DFT results

[r²SCAN] (301)[010] symmetrical tilt grain boundary in TiO2 with the rutile structure (remark: from thin grains and few k-points, so it can be tenths of an eV off; may depend on the cell's size): highest occupied level relative to the bulk valence band maximum = -0.08 eV, lowest empty level relative to the bulk conduction band minimum = 0.09 eV
[scalar-relativistic CCSD(T)] an isolated pair of neutral Be and Ir atoms, lowest electronic state found, relative to the separate atoms (remark: not checked against measurements; lacks spin-orbit coupling, which matters here; less sure, as one determinant describes the pair poorly): interaction energy (1.6 Å apart) = -1.209 eV
[ωB97M-V without VV10//ωB97X-D3(BJ)] gaseous ZnMe(hmds), name: (bis(trimethylsilyl)amido)(methyl)zinc: dipole moment = 0.53 D
[rev-vdW-DF2//r²SCAN+rVV10] O/Al(110) with 8.9 O atoms nm⁻² adsorbed on the originally clean surface, reaction O(g) → O(surface), 0.90 nm² surface cell (remark: r2SCAN+rVV10 missed its lab check; a rebuilt layer, which a real surface needn't reach): mean reaction energy (from zero up to this coverage) = -7.73 eV
[rev-vdW-DF2] MoOCl4 on Mo(110) (remark: this method missed its lab check on binding energies; some starts fell apart, so it may be short-lived): harmonic free energy of adsorption at 10 Pa (200 °C) = -4.72 eV, harmonic free energy of adsorption at 10 Pa (300 °C) = -4.45 eV, harmonic free energy of adsorption at 10 Pa (400 °C) = -4.18 eV
[rev-vdW-DF2] the reaction NbCp(CO)4* + H* → Nb(CO)4* + CpH* on Si-terminated NbSi2(10-12) (remark: the saddle is only one stage's, and another may be higher; the barrier may be far too high, as the path may not begin at the reactant's lowest pose; DFT didn't follow the whole path): Nb-C distance in the transition state (breaking bond) = 2.52 Å, C-H distance in the transition state (forming bond) = 1.71 Å, magnitude of the transition state's imaginary frequency (rigid slab) = 1043 cm-1, net Bader charge on the adsorbate in the transition state = -1.56 e, zero-point correction to the forward barrier = -0.11 eV
[optB88-vdW//rev-vdW-DF2] reaction Al(EtCp)(CH3)* → Al(EtCp)* + CH3* on Al/Ni-terminated NiAl(110) (remark: the same calculation in rev-vdW-DF2 missed its lab check): activation barrier from the adsorbed reactant = 0.33 eV
[B2GP-PLYP-D3(BJ)//ωB97X-D3(BJ)] gas-phase dissociative electron attachment e⁻ + Al(C5Me5)Me2 → AlMe2 + C5Me5⁻ (remark: not checked against measurements): thermochemical threshold energy at 0 K = 1.97 eV
[scalar-relativistic ωB97M-V] neutral Pt atom interacting with a neutral Hg atom in vacuum, lowest electronic state found, unrestricted calculation (remark: unlike r2SCAN's): net number of unpaired spins (0.45 Å apart) = 2
[r²SCAN+rVV10//rev-vdW-DF2] SiCl2 adsorbed on δ-Ni2Si(100) (b < a < c setting) with Ni termination (remark: the same calculation in rev-vdW-DF2 missed its lab check): adsorption energy (negative if bound) = -3.21 eV, formation energy (against HCl(g), SiH4(g) and H2(g)) = -3.12 eV
[r²SCAN-D4//ωB97X-D3(BJ)] the gas-phase dissociation Ir(Me-amd)(CO) → Ir(CO) + Me-amd, Me-amd: N,N'-dimethylacetamidinato (remark: not checked against measurements): bond dissociation energy at 0 K = 3.49 eV
[optB88-vdW//r²SCAN+rVV10] clean Cu(111), reaction Ru(EtCp)2 → C14H17Ru* + H* (by C-H scission; Ru(EtCp)2 = bis(ethylcyclopentadienyl)ruthenium), 0.88 nm² supercell (remark: not checked against measurements): reaction energy (from the separated reactants to the adsorbed products) = -0.62 eV